DFT results

Hg2SeTe(110) (space group No. 26), slab thickness = 7.7 Å | r²SCAN+D3(BJ) | electron affinity 4.38 eV
rhombohedral Bi(11-20), slab thickness = 9.2 Å | optB88-vdW (remark: doubtful) | electronic density of states near the Fermi level (within about 0.2 eV) 0.206 states/eV per atom
LiAg2 (space group No. 10), v_Li⁰ center, cell size N_atoms = 24 | LDA | electronic density of states near the Fermi level (within about 0.4 eV) 0.267 states/eV per atom
InAl2P2As(100) (space group No. 44), slab thickness = 8.0 Å | PBE+D3(BJ) | electron affinity 4.13 eV
fcc Co(111), slab thickness = 22.0 Å | PBE (remark: doubtful: it includes the strain energy of another functional's geometry) | surface energy σ 2.11 J m-2 [experimental value: Co (Fm-3m): mean surface energy 2.282 J/m² (high temperature, near melting point)]
Na4Li2MnBrCl7 (space group P42/mmc), middle pair | PBE | total spin magnetic moment of the cell 10 μB | maximum site-projected spin moment 4.378 μB | pair binding energy (negative = bound) -0.008 eV
InAlSb2 (space group No. 122) | PET-OMAD-S (machine-learned potential) | bulk elastic modulus 47 GPa
HfSiO4 (space group No. 65) | PBEsol | cell length a 6.364 angstrom | unit-cell edge length b 6.529 angstrom | lattice constant c 2.957 angstrom | ρ 7.314 g cm⁻³ | mean nearest-neighbour distance 1.855 angstrom | mean separation ⟨d⟩ between silicon and its 6 closest neighbors 1.847 angstrom [experimental value: HfSiO4 (hafnon (zircon type), I41/amd): density 6.97 g/cm³]
B1 LaSe, I_Se center, 1/16 substitution | PET-OMat-S (machine-learned potential) | substitutional energy 2.00 eV
W2SSe3 (space group No. 31), v_Se⁰ center (site 3 of 3), cell size N_atoms = 24 | PBE+D3(BJ) | mean outward displacement of first-shell atoms from the defect site -0.080 angstrom | max. displacement of host atoms 0.134 angstrom
alpha-Ti, Hf_Ti center, dopant: Hf, 4.17% | PBEsol | cell length a 2.910 angstrom | lattice constant c 4.593 angstrom | ⟨d⟩ from the doped site to its 12 NNs 2.914 angstrom | volume change per atom 1.216 %
Ge4Te3Se (space group No. 160) | PBEsol | C44 42.84 GPa | maximum phonon frequency at Γ (simulation cell) 155.3 cm-1 | mixing energy relative to GeTe and GeSe in the R3m structure 13.40 meV atom⁻¹ | isotropic Poisson ratio (VRH) 0.210 | polycrystalline P-wave velocity 3.734 km s⁻¹ | transverse sound velocity vt of the polycrystalline aggregate 2.263 km s⁻¹
Si2CGe(100) (space group No. 31), slab thickness = 8.5 Å | LDA | computed smallest valence-to-conduction band gap at the same k-point 0.741 eV
MgCdZn2O4 (space group Pm) | HSE06@PBE | computed maximum gap around the Fermi energy 2.243 eV | computed energy of the lowest unoccupied state relative to the highest occupied state 2.243 eV
2H-SnS2 (space group P-3m1), sheet, 5 layers | rev-vdW-DF2 | electron affinity 5.46 eV [experimental value: SnS2 (P-3m1): electron affinity 4.16 eV (single crystal, 300 K, slight surface contamination, possible band bending, XPS and IPES)]
Ge4Si (space group No. 12), v_Si⁰ center, supercell size: 30 atoms, chemical potential limit: Si-rich | MACE-MPA-0 (machine-learned potential) | formation enthalpy 1.78 eV
VTaSe4 (space group Cmmm), (010) surface, 8.9 Å film | PBEsol | work function Φ 5.08 eV
Sn2S2SeTe (space group No. 156), (0001) biaxial strain ε∥ = -2%, ordered-cell indexing | LDA | electronic density of states near the Fermi level (within about 0.4 eV) 0.263 states/eV per atom
CdZnO2 (space group No. 156), Fe_Zn center (site 2 of 3), 1/9 substitution | PW91 (remark: doubtful: the moment doesn't fit the electron count, so bands are partly filled on this k-mesh) | total spin magnetic moment of the cell 4.874 μB | maximum site-projected spin moment 3.884 μB
RuCo (space group No. 156) | r²SCAN | electronic density of states near the Fermi level (within about 0.4 eV) 1.046 states/eV per atom | spin polarization P close to the Fermi level -11.77 % | maximum site-projected spin moment 1.846 μB
MnSe2 (space group No. 205) | PBEsol (remark: not the ground state) | net magnetization 0.34 μ_B/atom [experimental value: MnSe2 (P-3m1): saturation moment per atom 1.3 μB (monolayer, film, approximate, MBE-grown on GaSe-seeded GaAs)]
CdMgTe2(11-20) (space group No. 156), slab thickness = 4.6 Å | r²SCAN | electron affinity 3.00 eV
Cd3HgTeS3 (space group No. 8) | PBEsol | ρ 5.833 g cm⁻³ | mean nearest-neighbour distance 2.564 angstrom | cell length a 15.68 angstrom | unit-cell edge length b 4.260 angstrom | lattice constant c 7.319 angstrom | lattice angle β of the conventional cell 117.5 degrees
Heusler LiIrGa2 | LDA | electronic density of states near the Fermi level (within about 0.2 eV) 0.390 states/eV per atom | mean Fermi velocity ⟨vF⟩ 8.128 10⁵ m/s